Computed values

rSCAN predicts that orthorhombic Cs2GeClBr3 in Immm has a V/N of 37.5 Å^3/atom.

PBEsol gives tetragonal ordered W0.75Mo0.25O3 in I4mm (remark: doubtful) a hole effective mass m_h* harmonically averaged over directions of 1.646 mₑ.